At the HSE06 level, B on Al's site next to Si on Al's site in wurtzite AlN (P63mc) (charge 0, spin 1/2, about C1 symmetry, nucleus: Si with 4 N at 1.69 to 1.80 Å, part of the defect, 3.78 Å from the atom with the most spin) (remark: the isotropic part lacks core polarization) shows an isotropic part of the ²⁹Si hyperfine tensor of 0.21 MHz and a ²⁹Si anisotropic hyperfine parameter b (with A∥ = a + 2b) of -0.15 MHz. At the HSE06 level, Zn on Si's site in 3C-SiC (F-43m) (3C polytype, charge +1, spin 3/2, about Td symmetry, nucleus: Si with 4 C at 1.87 to 1.89 Å, 1.87 Å from the atom with the most spin, mean of 12 alike) (remark: the isotropic part lacks core polarization) shows an isotropic part of the ²⁹Si hyperfine tensor of 7.80 MHz and a ²⁹Si anisotropic hyperfine parameter b (with A∥ = a + 2b) of -0.53 MHz.